{"compound": "WMoS2Se2", "space_group": "P-3m1", "method": "PBE+D3(BJ)", "CBM effective mass [mₑ]": 0.64}
{"compound": "antiperovskite CInSc3", "space_group": "Pm-3m", "method": "DFT-LDA", "remark": "doubtful", "density of states within about 0.2 eV of the Fermi energy [states/eV per atom]": 0.164}
{"compound": "ordered VSnS3.5Se0.5", "space_group": "P3m1", "system": "-2% [11-20] uniaxial strain", "method": "PET-OMat-S+D3(BJ) (machine-learned potential)", "strain energy per atom [meV/atom]": 2.688, "σ (uniaxial, tension positive) [GPa]": -2.217}
{"compound": "Bi3GeSbTe7", "space_group": "P3m1", "method": "DFT-LDA", "CBM effective mass [mₑ]": 0.11}
{"compound": "InN3Sc2", "space_group": "Immm", "method": "PET-OMat-S (machine-learned potential)", "remark": "without LO-TO splitting", "maximum zone-center phonon frequency (no LO-TO splitting) [cm^-1]": 533}
{"compound": "Ga", "space_group": "I-43d", "method": "DFT-LDA", "density of states within about 0.2 eV of the Fermi energy [states/eV per atom]": 0.412}
{"compound": "layered perovskite Br9Cs3Sb2", "system": "+1% [1-100] uniaxial strain", "method": "MACE-MPA-0+D3(BJ) (machine-learned potential)", "strain energy per atom [meV/atom]": 0.187, "σ (uniaxial, tension positive) [GPa]": 0.164}
{"compound": "WMoS4", "system": "sheet, +3% uniaxial strain in its plane, at right angles to a shortest lattice vector, other dimensions held", "method": "DFT (PBEsol)", "strain energy per atom [meV/atom]": 10.74, "2D uniaxial stress σ (positive in tension) [N/m]": 4.015}